Q: What does HSE06 give for Y on the Zr site next to Y on the Zr site in HfZrO4 (No. 7) (ordered alloy, ground-state structure in each charge state) (remark: the pair may not be bound; not checked against measurements)?
A: The change in formation energy at a hydrostatic volume change of -1.5% (charge -2, Fermi level at the valence band top) is 294 meV, the change in formation energy at a hydrostatic volume change of +1.5% (charge -2, Fermi level at the valence band top) is -276 meV, the change in formation energy at -2% biaxial strain in the (001) plane (charge -2, Fermi level at the valence band top) is 466 meV, the change in formation energy at +2% biaxial strain in the (001) plane (charge -2, Fermi level at the valence band top) is -402 meV, the change in formation energy at -1% strain under uniaxial stress along [100] (charge -2, Fermi level at the valence band top) is 17 meV and the change in formation energy at +1% strain under uniaxial stress along [100] (charge -2, Fermi level at the valence band top) is -14 meV.

Q: What does HSE06 give for Cl on the O site next to F on the O site in sapphire (Al2O3) (global-minimum configuration found for each charge state) (remark: the pair may not be bound; not checked against measurements)?
A: The change in formation energy at a hydrostatic volume change of -1.5% (charge +2, Fermi level at the valence band top) is 376 meV, the change in formation energy at a hydrostatic volume change of +1.5% (charge +2, Fermi level at the valence band top) is -372 meV, the change in formation energy at -2% biaxial strain in the (001) plane (charge +2, Fermi level at the valence band top) is 703 meV, the change in formation energy at +2% biaxial strain in the (001) plane (charge +2, Fermi level at the valence band top) is -274 meV, the change in formation energy at -1% strain under uniaxial stress along [100] in the most favourable orientation (charge +2, Fermi level at the valence band top) is 102 meV and the change in formation energy at +1% strain under uniaxial stress along [100] in the most favourable orientation (charge +2, Fermi level at the valence band top) is -91 meV.

Task: estimate the HSE06 result for Sc on Ga's site next to a vacancy of N in wurtzite GaN (P63mc) (in its lowest form at each charge) (remark: not checked against measurements).
Answer: change in formation energy at a hydrostatic volume change of -1.5% (charge 0) 40 meV, change in formation energy at a hydrostatic volume change of +1.5% (charge 0) -50 meV, change in formation energy at -2% biaxial strain in the (001) plane (charge 0) -44 meV, change in formation energy at +2% biaxial strain in the (001) plane (charge 0) -245 meV, change in formation energy at -1% strain under uniaxial stress along [100] in the most favourable orientation (charge 0) 11 meV and change in formation energy at +1% strain under uniaxial stress along [100] in the most favourable orientation (charge 0) -73 meV

Q: What does HSE06 give for S at a substitutional site next to Sn at a substitutional site in diamond cubic Si (No. 227) (global-minimum configuration found for each charge state)?
A: The change in formation energy at a hydrostatic volume change of -1.5% (charge +1, Fermi level at the valence band top) is 100 meV, the change in formation energy at a hydrostatic volume change of +1.5% (charge +1, Fermi level at the valence band top) is -100 meV, the change in formation energy at -2% biaxial strain in the (001) plane in the most favourable orientation (charge +1, Fermi level at the valence band top) is 219 meV, the change in formation energy at +2% biaxial strain in the (001) plane in the most favourable orientation (charge +1, Fermi level at the valence band top) is -41 meV, the change in formation energy at -1% strain under uniaxial stress along [110] in the most favourable orientation (charge +1, Fermi level at the valence band top) is 99 meV and the change in formation energy at +1% strain under uniaxial stress along [110] in the most favourable orientation (charge +1, Fermi level at the valence band top) is -21 meV.